| compound | symmetry | measured | method | E_form [eV atom⁻¹] |
|---|---|---|---|---|
| ordered Cd0.2Hg0.2Zn0.6Te | R3m, #160 | - | MACE-MPA-0 (machine-learned potential) | -0.42 |
| potassium thallium barium bromide (KTlBa2Br6) | R3, #146 | - | PBEsol | -1.93 |
| ordered Pb3Ge2Se2Te0.5S2.5 | Pm, #6 | - | r2SCAN | -0.43 |
| HfO2 | Pca21 | HfO2 (phase not stated): formation enthalpy = -1140 kJ/mol (293 K) | HSE06 | -3.73 |
| Ag2Ba2S2Se | C2/m, #12 | - | r2SCAN | -1.41 |
| Al2Co2IrFeTi2 | P-4m2, #115 | - | PBEsol | -0.71 |
| Cu2IrAl3 | P4/mmm | - | PBEsol | -0.43 |
| V4WRu intermetallic | P4/mmm, #123 | - | MACE-MPA-0 (machine-learned potential) | -0.21 |